Calculations on a slab model of the (010) surface of Ag2Cl3Rb (~8 Å thick, indexed on the ordered crystal's axes, outermost Ag replaced by Cu) with HISS yield a computed energy band gap of 3.02 eV. Calculations on Ag2Nb3 (No. 139) with HSE06 yield a computed energy band gap of 0.00 eV. Calculations on Co3Pt4W2 (No. 12) with HSE12 yield a computed energy band gap of 0.00 eV. With HSE06, we obtain for the (100) surface plane of Au6In2Sn (No. 12) (8.7 Å thick film) a computed energy band gap of 0.00 eV. Calculations on the (110) surface of CaMgLa2 (P4/mmm) (8.5 Å film) with HSE06 yield a computed energy band gap of 0.00 eV. Calculations on TaS2 (C2/m) with rev-vdW-DF2 yield a computed energy band gap of 0.00 eV. With HSEsol, we obtain for Y2OsNiSi4 (Pm) a computed energy band gap of 0.00 eV. With HSE06+D3(BJ), we obtain for a 2D slab of NbS6Sn2 (No. 12) (1 layer thick) a computed energy band gap of 0.00 eV. With HSE06, we obtain for Cd2MgS3 (No. 9) a computed energy band gap of 2.84 eV. With HSEsol, we obtain for the (100) surface plane of Ge2Pd2Pt (No. 36) (5.7 Å thick film) a computed energy band gap of 0.00 eV. With HSE12, we obtain for Al2Ga2NP3 (No. 156) a computed energy band gap of 1.16 eV. With HISS, we obtain for the (100) surface plane of GeSi2 (No. 11) (11.0 Å slab, dangling bonds saturated with H) a computed energy band gap of 2.15 eV. With HSEsol, we obtain for MgS2Sc (No. 166) a computed energy band gap of 0.00 eV. With HSE06, we obtain for the (001) surface plane of aragonite CCaO3 (15.9 Å thick film) a computed energy band gap of 5.53 eV. Calculations on the (110) surface of AgInSn3 (C2/m) (12.7 Å film) with HSE06 yield a computed energy band gap of 0.00 eV. With HSEsol, we obtain for the (100) surface of Ca5LaN4 (C2/m) (22.7 Å film) a computed energy band gap of 0.00 eV. Calculations on CoNi2Ru (No. 166) with HSE06 yield a computed energy band gap of 0.00 eV. Calculations on the (100) surface plane of Au3Hf2 (No. 129) (3.5 Å thick film) with HSE06 yield a computed energy band gap of 0.00 eV. With DD-RSH-CAM, we obtain for Pb3Te2Br2 (P-1) a computed energy band gap of 1.62 eV. With PBEsol, we obtain for Al3InN2P2 (No. 156) a computed energy band gap of 0.00 eV. Calculations on the (100) surface plane of Ag5Pd (No. 65) (6.1 Å thick film) with HSE06 yield a computed energy band gap of 0.00 eV. Calculations on the (100) surface plane of Fe2NiPd3 (No. 12) (7.9 Å thick film) with HSE06 yield a computed energy band gap of 0.00 eV. With HSE06, we obtain for the (100) surface plane of FePt2Ta (No. 139) (7.7 Å thick film) a computed energy band gap of 0.00 eV. With rev-vdW-DF2, we obtain for the (11-20) surface plane of Ge2LaNi2Zr (No. 164) (4.2 Å thick film) a computed energy band gap of 0.00 eV.